At the r2SCAN+rVV10 level, a slab model of the orthorhombic Pca21 Hf0.5Zr0.5O2 (011) surface (free-standing, 8 cation layers) (polar axis c, Hf and Zr in alternate planes, with 1 × (O²⁻ added on the positive face and O²⁻ taken off on the negative face) per 37 Å² cell) (remark: not checked against measurements) shows an energy of the uncleaved crystal above the bulk monoclinic phase (space group P21/c) of 38.7 meV per cation. According to r2SCAN+rVV10, one H2 molecule in amorphous HfO2 (at one cell's bottleneck, in a ring of 4 Hf and 4 O atoms, centred 1.61 Å from the nearest atom of the undisturbed glass, closest contact H to O 1.82 Å, at the transition state) (remark: a learned potential made the glass; for the intact gas, which may also react with the glass) has a Bader charge q_mol of the molecule of -0.01 e, a bond length r of the molecule of 0.755 Å, a Δr_max of the host atoms of 0.45 Å and a host strain energy of 0.76 eV. According to ωB97M-V//ωB97X-D3(BJ), bond cleavage in gaseous TeOF⁻ yielding TeO⁻ and a neutral F atom (remark: not checked against measurements) has a dissociation energy at 0 K of 3.93 eV. According to a mean-field microkinetic model on RPBE//rev-vdW-DF2 (worse than guessing on published processes), rhodium thermal ALD on Rh(111), metal precursor [RhCl(PF3)2]2, co-reactant N2H4 (doses: 10 Pa for 2 s then 100 Pa for 10 s, with 5 s purges) (remark: this model missed its lab check; unlimited, CVD-like growth from an endless supply of gas) has a net number of Rh atoms deposited per unit area per cycle at 300 °C of 1.0 atoms/nm² and a net number of Rh atoms deposited per unit area per cycle at 400 °C of 15 atoms/nm². According to ωB97M-V//ωB97X-D3(BJ), the gas-phase dissociative ionization e⁻ + SiCpH → SiCp + H⁺ + 2 e⁻ (remark: not checked against measurements) has an Eth (thermochemical, 0 K) of 16.60 eV. At the rev-vdW-DF2 level, the reaction Ru(dmbd)(CO)3* → Ru(CO)3* + dmbd* on Ru(0001) precovered with 3.8 NH per nm² (1.59 nm² cell, dmbd: 2,3-dimethylbutadiene) (remark: this method missed its lab check on clean surfaces' barriers; a lower path may have been missed; only an estimate, as no saddle converged) shows an Ea from the adsorbed reactant of 1.83 eV and an apparent activation barrier, referenced to the gas-phase reactant of -1.30 eV. At the r2SCAN+rVV10 level, a rock-salt MgO supercell with 12 of its 16 Mg atoms replaced by Be (most stable configuration found, fully relaxed cell, I4132 symmetry) (remark: not checked against measurements; the rock-salt cell is probably only metastable; the structure is a saddle, not a minimum) shows an effective co-ordination number of magnesium of 6, a greatest distance of any Mg atom from its ideal site of 0.00 Å and a greatest distance of any O atom from its ideal site of 0.15 Å. According to PBEsol (partly with r2SCAN force constants) + T-matrix and Boltzmann transport, a germanium-on-gallium substitution in α-gallia (space group R-3c, rhombohedral) (defect charge +1, conc. 1E20 cm-3, w/o free-carrier scattering, directional avg.) (remark: the same calculation in r2SCAN missed its lab check on dopants that give free carriers) has a lattice thermal conductivity κL at 300 K in the mass-only approximation for defect scattering of 15.2 W m-1 K-1. At the rev-vdW-DF2 level, an ordered monolayer of the aminosilane C14H16F17NSi (O-H* + R-SiMe2(NMe2) → O-SiMe2R* + HNMe2, R = 1H,1H,2H,2H-perfluorodecyl) on hydroxylated α-quartz SiO2(0001) (9.7 geminal silanols/nm²) (molecules packed at 2.44 per nm², 2 to a cell) (remark: this kind of calculation missed its lab check) shows a coating thickness t (highest atom of the surface before coating to highest atom of the monolayer, H ignored) of 11.7 Å. According to PBE0-D3(BJ)//ωB97X-D3(BJ), the gas-phase DEA reaction CH2Br2 + e⁻ → CHBr2⁻ + H (remark: not checked against measurements) has an Eth (thermochemical, 0 K) of 2.42 eV. According to RPBE on rescaled r2SCAN geometries (VASP), Ni on Sc's site at the coherent twin boundary on (111) in Al3Sc (space group Pm-3m) (a mirror twin) (remark: not checked against measurements; the reference site may not be converged; a lower structure may be missing) has an E_seg at the site nearest the fault plane, negative for binding of -0.107 eV and a minimum segregation energy among sites near the fault, negative if attractive of -0.193 eV. At the HSE06 level, ZrPd (space group Cmcm, orthorhombic) (r2SCAN cell and atomic positions, with b > c > a) (remark: the lattice has imaginary phonons at 295 K in one or more functionals) shows a specific Sharvin conductance, (111) plane of 0.434 ×10¹⁵ S/m². According to transition-state theory on r2SCAN+rVV10, the reaction [C5H4N]* + Hf(NEtMe)4 → NEtMe* + [C5H4N]Hf(NEtMe)3* (Hf(NEtMe)4 = tetrakis(ethylmethylamido)hafnium) at a full inhibitor layer of pyridine (bound by pyridine → C5H4N* + ½ H2; 4.7 per nm²), less one molecule per cell, on pristine W(110) (1.48 nm² supercell, gas pressure 10 Pa) (remark: not checked against measurements; from a constrained structure, not a true saddle; with estimated vibrations) has a log10 A (s⁻¹), reaction from the adsorbed state, 250 °C of 9.4 and a log10[k(250 °C)/s⁻¹] for the adsorbed precursor state reacting of -11.7. At the r2SCAN-D4//ωB97X-D3(BJ) level, gaseous Au(CO) (name: carbonylgold) (remark: not checked against measurements) shows an IP_vert of 8.36 eV, an IP_ad of 7.90 eV, an EA_vert of 1.45 eV, an adiabatic electron affinity EA_ad of 1.50 eV and a vertical photodetachment energy of the anion of 2.38 eV. At the r2SCAN+rVV10 level, initially bare InP(110), after adsorbing 0.7 HF per nm² (1.47 nm² cell) (remark: this method missed its lab check on level shifts) shows an E_HOMO of the slab's top half (vs. vacuum level) of -5.68 eV and a CBM of the slab's upper half vs. vacuum of -4.21 eV. At the ωB97M-V//ωB97X-D3(BJ) level, the product complex of the gas-phase protolysis Pt(MeCp)(CH3)3 + HI → Pt(CH3)3I + MeCpH (singlet; MeCpH: 1-methylcyclopentadiene) (remark: not checked against measurements) shows a ΔH_298 with respect to the isolated reactants of -53.4 kJ mol⁻¹. According to ωB97M-V//ωB97X-D3(BJ), the gas-phase dissociative ionization e⁻ + n-C3F7OCH3 → CF3CF2CF2OCH2 + H⁺ + 2 e⁻ (parent molecule: heptafluoropropyl methyl ether) has an Eth (thermochemical, 0 K) of 17.73 eV. At the optB88-vdW//r2SCAN+rVV10 level, the reaction MoO2Cl2 → MoO2Cl2* (between the inhibitors) at a full inhibitor layer of ethanethiol (bound by EtSH → C2H5S* + ½ H2; 5.9 per nm²) on pristine Mo(110) (supercell area of 1.54 nm²) (remark: not checked against measurements; the inhibitors move aside, over an unknown barrier; the top may be a constrained point on the way into the layer) shows a ΔE‡ relative to the separated reactants of -0.24 eV. At the optB88-vdW//rev-vdW-DF2 level, adsorbed cyclo-CH(O)CHCH2CH2CHCH on the (211) surface of iridium (remark: the same calculation in rev-vdW-DF2 missed its lab check) shows a formation energy relative to H2O(g), CH4(g) and H2(g) of 4.45 eV. According to TASK, an O vacancy near the interface of monoclinic HfO2(001) on amorphous SiO2 (6.2 Å into the amorphous SiO2 from interface 1, at a site bonded to 2 Si) (remark: one site in one model; one charge is only metastable; includes a wider rearrangement of the stack; not converged with the cell's size; the same calculation in HSE06 missed its lab check) has a height of the +2/+1 charge-state transition level above the valence band maximum of monoclinic HfO2 of 6.56 eV. At the r2SCAN with half a core hole level, an O atom (neighbours Ga at 1.88 Å (which has 4 O), Zn at 1.97 Å (4 O), In at 2.06 Å (4 O); 2.78 Å from the defect) at an O vacancy (charge +2; the missing O was bonded to 3 In and 1 Ga; nearest metals Ga at 2.1 Å, In at 2.3 Å, In at 2.4 Å, In at 2.5 Å and Zn at 3.1 Å) in amorphous InGaZnO4 (broadening width 1 eV, energies corrected to reproduce the experimental peak in ZnO) (remark: not checked against measurements; a learned potential made the glass; includes a lasting rearrangement of the glass) shows a maximum cross-section σ_max of the 1st of 3 O K-edge absorption peaks of 1.25 Mb, a cross section at the 2nd of 3 maxima in the O K-edge NEXAFS of 1.02 Mb and a peak absorption cross section σ_peak at the oxygen K edge (3rd peak out of 3) of 0.55 Mb. According to a collision-limit estimate on PBE0-D3(BJ), the gas-phase reaction Ti(NEtMe)4 → Ti(NEtMe)3 + NEtMe (remark: not checked against measurements) has a log10 of the upper-bound first-order rate constant (s⁻¹) in the high-pressure limit at 200 °C of -14.2, a log10 of the upper-bound first-order rate constant (s⁻¹) in the high-pressure limit at 300 °C of -8.1 and a log10 of the upper-bound first-order rate constant (s⁻¹) in the high-pressure limit at 400 °C of -3.9. At the r2SCAN+rVV10 level, N2H4 adsorbed on the clean C54 TiSi2(001) surface (associative (non-dissociative) adsorption at 0.64 nm⁻²) (remark: not checked against measurements; the thin slab distorts; the surface is metastable, as it has a lower form) shows a binding energy to the surface (negative if bound) of -1.49 eV. According to optB86b-vdW, an InSe monolayer on a polar α-In2Se3 monolayer (commensurate 1×1 on 1×1 cell with the polar layer strained, its dipole moment away from InSe, contact on its octahedrally coordinated side) (remark: not checked against measurements) has an interlayer binding energy Eb of 20.06 meV/Å², a distance from the top atomic plane of the lower layer to the bottom atomic plane of the upper layer of 2.920 Å and an electrostatic potential jump across the slab, top minus bottom vacuum of -1.040 V. According to r2SCAN, a magnesium-on-silicon substitution in 3C-carborundum has a magnesium Bader net charge at a total defect charge of -2 of 1.64 e. According to r2SCAN on r2SCAN+rVV10 geometries, a surface Al atom (bonded to 3 O, and to C and Zn of the adsorbate; 0.3 Å above the adsorbate-free surface's top heavy atom) beside intact adsorbed ZnEt2 on clean (0001) face of Al2O3 in the alpha phase (coverage 0.73 × 10¹⁴ cm⁻²) (remark: at best metastable, as a reacted form is lower) has an Al Bader charge (ground state) of 2.46 e and an Al Bader charge (core-hole state, incl. hole charge) of 2.85 e. According to rev-vdW-DF2, CHOH adsorbed on the Pt (111) facet has a net Bader charge of the adsorbate of 0.10 e, an adsorbate-induced work function change, one adsorbate per 1.29 nm² of -0.16 eV and a highest harmonic vibrational frequency of the adsorbate of 3227 cm⁻¹. At the r2SCAN level, decohesion between adjacent (100) planes in titanium monocarbide (space group Fm-3m, cubic) (cleaved between atomic layers 2.16 Å apart, each surface terminated by both Ti and C) shows a decohesion stress at 1.4 Å opening without atomic relaxation of 11.0 GPa, a decohesion stress at 1.9 Å opening without atomic relaxation of 4.90 GPa, a decohesion stress at 2.6 Å opening without atomic relaxation of 1.63 GPa and a decohesion stress at 3.6 Å opening without atomic relaxation of 0.28 GPa. At the B3LYP-D4/C-PCM level, the second transition state in the aqueous cleavage of the V-O bond of VO(OH)2-OVO(OH)2 (a cluster model of V2O5) by H2O2 (keeping its O-O bond) (3 further explicit waters, etchant at 1 mol/L, a path on which the metal first binds the new group; at this point: H transfer) shows a V–O distance to the leaving group of 1.935 Å and a magnitude of the imaginary wavenumber of 514 cm⁻¹. At the HSE06 on r2SCAN geometries level, an O atom (bonded to 2 In and 1 Ga; to 3 In and 1 Ga without the defect; 3.72 Å from the defect) at interstitial H (charge +1; as a hydroxyl; nearest metals In at 2.5 Å, In at 2.7 Å, In at 2.7 Å, In at 2.9 Å and In at 3.2 Å) in amorphous In-Ga oxide (In:Ga = 3:1) (remark: such values missed their lab check; a learned potential made the glass) shows a ¹⁷O C_Q of 6.13 MHz. At the HSE06-D3(BJ)//r2SCAN+rVV10 level, the reaction [C2H3O2]* + Ru(EtCp)(dmpd) → dmpd* + [C2H3O2]Ru(EtCp) (Ru(EtCp)(dmpd) = (2,4-dimethylpentadienyl)(ethylcyclopentadienyl)ruthenium) at a full inhibitor layer of acetic acid (bound by AcOH + NH2* → C2H3O2* + NH3; 4.3 per nm²) on amorphous Si3N4 with surface densities of 4.3 NH2 and 4.3 NH per nm² (supercell area of 1.16 nm²) (remark: not checked against measurements; from a constrained structure, not a true saddle; its edge-sharing tetrahedra may be unusually reactive; one patch of a glass that a learned potential made; the slab has a lower form) shows a ΔE‡ relative to the separated reactants of 4.86 eV and an Ea from the adsorbed state of 5.86 eV. At the ωB97M-V//ωB97X-D3(BJ) level, the gas-phase dissociation NCl3⁻ (much stretched) → NCl2 + Cl⁻ (remark: not checked against measurements) shows a dissociation energy at 0 K of 0.23 eV.